Compound, Symmetry, System, Method, Remark, Magnetic moment per atom [Bohr magnetons per atom]
tetragonal TiNi₃Al₄, I4/mmm, -, HSEsol, -, 0.24
cubic Cr₂FeAl, F4̄3m, "(110) face, 4.0 Å thick", WC, doubtful, 0.56
Fe2Ge, -, "(10-10) film, about 11 Å thick, with Co for the outermost Fe", PBEsol, -, 1.32
tetragonal Fe₃Co₂Ni₃, P4mm, -, PBEsol, -, 1.54
orthorhombic chromium selenide bromide (CrSeBr), Pmmn, "atomically thin sheet, number of layers: 2", TASK, -, 1.00
rhombohedral CrNbCN, R3m, "(112̄0) face, 9.2 Å thick", HSE06, -, 0.49
MgCoO3, R-3, -, PBEsol+SOC, -, 0.20
tetragonal MnCo₄Ga₅, P4/mmm, "(110) face, 7.9 Å thick", LDA, -, 0.30
orthorhombic MnFe₂, Fmmm, "(001) face, 11.9 Å thick", r2SCAN, -, 1.90
orthorhombic MnNi₅, Cmmm, "(010) face, 5.2 Å thick", HSEsol, -, 1.37
orthorhombic vanadium(IV) oxybromide (VOBr₂), Immm, -, rVV10, -, 0.25
tetragonal Co₄Cu₅, I4/mmm, -, mBEEF, -, 0.82